First-principles data

Q: What does DFT (r2SCAN) give for Ca on Hf's site next to interstitial F in monoclinic HfO2 (space group P21/c) (net spin 1 μB at charge -2 and 0 μB at charge -3, in a metastable form at charge -2) (remark: one charge is never the lowest (negative U); this method missed its lab check)?
A: The (2-/3-) triple acceptor level above the valence band is 1.16 eV and the (2-/3-) triple acceptor level below the conduction band is 3.42 eV.

Q: What does hybrid DFT (HSE06) give for N_O near the a-SiO2/a-InGaZnO4 interface (1.3 Å into the amorphous InGaZnO4 from interface 1, at a site bonded to 1 Ga + 2 In) (remark: one site in one model)?
A: The integrated spin density in charge state +1 is 0.00 Bohr magnetons, the minimum bond length at the N atom (N–O bond), charge state +1 is 1.567 Å and the Q(N) from IAO analysis, charge state +1 is -0.58 e.